Calculations on the point defect Cu_Co in cubic CoGe (x_Cu = 25%) with MS2 yield a calculated energy gap between occupied and unoccupied states of 0.000 eV.